Simulation summary

crystal; space group; theory; ΔEf [eV per atom]
Sc3Co2Sn3; Cmcm; r2SCAN meta-GGA; -0.5
Sr6Sb2N; P21/c; r2SCAN+rVV10; -0.9
Ca4PtAu2; R-3m; r2SCAN meta-GGA; -0.8
La8RuAl2; C2/m; r2SCAN meta-GGA; -0.3
AuNbS2; P63/mmc; r2SCAN meta-GGA; -1.0
SrV2O6; C222; r2SCAN meta-GGA; -2.8
Sc4Ag3Ga; P4/mmm; r2SCAN meta-GGA; -0.4
CaYPd5Ge2; P4/mmm; r2SCAN meta-GGA; -0.8
IrPdIn2; Fm-3m; r2SCAN meta-GGA; -0.3
RbNa2CuO2; I4mm; r2SCAN meta-GGA; -1.2
Y4Fe4Co12B3C; P-6m2; r2SCAN meta-GGA; -0.2
Ra2OIF; C2/m; r2SCAN+rVV10; -3.0
La2Co5Ni5; Pmmm; r2SCAN meta-GGA; -0.1
Ca4ZnGa3; Pmm2; r2SCAN meta-GGA; -0.5
Ti2Pd8Zn; C2/m; r2SCAN meta-GGA; -0.5
V12ZnGa3; Pmmm; r2SCAN meta-GGA; -0.2
AgCuO2; C2; r2SCAN+U; -0.5
IrIn5; I4/mcm; r2SCAN meta-GGA; -0.2
KNiU2S4; Cmcm; r2SCAN meta-GGA; -1.6
Sn2AsP; Amm2; r2SCAN meta-GGA; 0.0
ErLuAg2O4; P-3m1; r2SCAN meta-GGA; -2.5
CsRe3O6F10; P-1; r2SCAN meta-GGA; -2.3
C10H6N2O4; C2/c; r2SCAN+rVV10; -0.2
MnNi9Cu2; P4/mmm; r2SCAN meta-GGA; 0.0